{"compound": "SiCl2F3I", "space_group": "Cmce", "system": "at 2 GPa", "method": "HSE06+D3(BJ)", "remark": "without LO-TO splitting", "top optical phonon [cm⁻¹]": 1040}
{"compound": "RbLiIrCl6", "space_group": "#149", "method": "MACE-MPA-0 (machine-learned potential)", "bulk modulus [GPa]": 13}
{"compound": "YCrRh6", "space_group": "#123", "method": "DFT (r2SCAN)", "elastic constant C33 [GPa]": 311.9, "elastic constant C44 [GPa]": 121.7, "Poisson's ratio (Hill average)": 0.279, "longitudinal speed of sound in a polycrystal [km/s]": 5.796, "transverse speed of sound in a polycrystal [km/s]": 3.209, "elastic Debye temperature [K]": 434.7}
{"compound": "Sr2GeO4 (strontium orthogermanate)", "space_group": "#14", "method": "DFT-PBEsol", "mean electron mass [electron masses]": 0.38}
{"compound": "Ni7Pt2", "space_group": "#162", "method": "DFT (LDA)", "net moment [μB per atom]": 0.54}
{"compound": "CsNaInBi", "space_group": "#160", "method": "DFT (r2SCAN)", "hole mass (harmonic mean over directions) [m_e]": 0.399}
{"compound": "Sn2Ge3", "space_group": "#160", "method": "PET-OMat-S (machine-learned potential)", "lowest optical phonon at the zone centre (negative if imaginary) [cm⁻¹]": 31.52}
{"compound": "K4Co7O16", "space_group": "P21", "method": "PET-OMat-S (machine-learned potential)", "lowest optical phonon at the zone centre (negative if imaginary) [cm⁻¹]": 50.25}
{"compound": "InAlB2As4", "space_group": "I-42m", "method": "DFT-PBEsol", "volume [Å³ per atom]": 19.0}
{"compound": "TiRuAl5", "space_group": "P4/mmm", "system": "-2% biaxial strain in the (001) plane", "method": "rMS-RPBEl", "volume [Å³ per atom]": 15.9}
{"compound": "PdRu5Ge3", "space_group": "#38", "method": "hybrid DFT (HSE06)", "energy of formation [eV per atom]": -0.13}
{"compound": "C16H22N2O4S", "space_group": "#1", "method": "HLE17", "mean electron mass [electron masses]": 2.80}
{"compound": "Nd2FeCoO6", "space_group": "#123", "method": "PET-OMat-S (machine-learned potential)", "volume [Å³ per atom]": 11.4}
{"compound": "Co4Mo3", "space_group": "I4/mmm", "method": "DFT (r2SCAN)", "remark": "doubtful", "density of states within about 0.2 eV of the Fermi level [states/eV per atom]": 1.039}
{"compound": "alpha-magnesium pyrovanadate", "space_group": "#14", "system": "-1% uniaxial strain along [010]", "method": "r2SCAN+D3(BJ)-ATM", "energy relative to the unstrained cell [meV/atom]": 0.524, "uniaxial stress, positive in tension [GPa]": -1.437}
{"compound": "CdZn5SSe5", "space_group": "P3m1", "system": "-2.4% uniaxial strain along [11-20]", "method": "DFT-PBEsol", "hole mass (harmonic mean over directions) [m_e]": 0.269, "energy relative to the unstrained cell [meV/atom]": 3.198, "uniaxial stress, positive in tension [GPa]": -1.786}
{"compound": "Sr2AuHg3", "space_group": "#44", "method": "WC", "density of states within about 0.2 eV of the Fermi level [states/eV per atom]": 0.570}
{"compound": "NbS2", "space_group": "P-6m2", "system": "at 1 GPa", "method": "r2SCAN+D3(BJ)", "density of states within about 0.2 eV of the Fermi level [states/eV per atom]": 0.857, "mean Fermi velocity [10⁵ m/s]": 2.441}
{"compound": "Y3Ga2Al2N7", "space_group": "#160", "method": "hybrid DFT (HSE06)", "volume [Å³ per atom]": 11.2}
{"compound": "Al4SnGeTe2", "space_group": "#82", "method": "hybrid DFT (HSE06)", "lattice constant a [Å]": 6.098, "lattice constant c [Å]": 12.26, "density [g/cm³]": 4.038, "mean distance to the nearest neighbour [Å]": 2.560, "shortest distance from Ge to its first shell of neighbours [Å]": 2.470, "longest distance from Ge to its first shell of neighbours [Å]": 2.470}
{"compound": "elemental bismuth-IV", "space_group": "#64", "observed": "Bi (phase not stated): band gap 0.8 eV (monolayer, planar honeycomb bonded to SiC(0001), topologically nontrivial gap)", "method": "hybrid DFT (HSE06)", "theoretical band gap [eV]": 0.00}
{"compound": "LiNbCoAl", "space_group": "#131", "method": "PBEsol+SOC", "remark": "doubtful: it includes the strain energy of another functional's geometry", "energy relative to the F-43m order [meV/atom]": 228.6}
{"compound": "ScWB2", "space_group": "#38", "method": "DFT-PBEsol", "density of states within about 0.2 eV of the Fermi level [states/eV per atom]": 0.344}
{"compound": "MnFeIr2Co2In2", "space_group": "#115", "system": "P-4m2 order with 100% unlike pairs", "method": "DFT (r2SCAN)", "volume [Å³ per atom]": 14.6}